Calculated properties

| compound | case | functional | remark | result |
|---|---|---|---|---|
| α-cristobalite SiO₂(101) surface with 4.9 single silanol groups per nm² | band of the torsion of OH bonded to Si (mixed with the bend of OH bonded to two Hf; one mode per cell) at the reacting site after the step Hf-O-H* + HfCl4 → Hf-O-HfCl3* + HCl (earlier: HfCl4 binds at O-H and loses Cl as HCl, then H2O replaces the grafted group's Cl with OH, releasing HCl (three times)), 1.6 nm² cell | rev-vdW-DF2 | not checked against measurements; the product may have lower forms; less sure, as it couples to atoms that were held | infrared intensity I⊥ (per cell, field perpendicular to the surface plane) 0.2 km/mol |
| Si(110) with adsorbed H covering the rest of the surface | band of the bend of H bonded to two Si (one mode per cell) at the reacting site after the step SiH2Cl* → SiH* + HCl(g) (at two bonded surface atoms (Si-SiH2Cl and Si-H)), 1.3 nm² cell | GGA-PBEsol | not checked against measurements; the product may have lower forms; rough, from few k-points | in-plane IR intensity per cell (x + y) 1000 km/mol |
| (0001) surface of β-Si₃N₄ bearing 6.0 NH₂ and 6.0 NH per square nanometer | band of the wag of NH2 bonded to Hf and Si (mixed with the twist of NH2 bonded to Hf and Si; the highest in wavenumber of 3 such; one mode per cell) at the reacting site before the step N-HfCl3* + NH3 → N-HfCl2(NH2)* + HCl (earlier: HfCl4 binds at N-H and loses Cl as HCl), 1.5 nm² cell | r2SCAN+rVV10 | not checked against measurements | infrared intensity I⊥ (per cell, field perpendicular to the surface plane) 35 km/mol |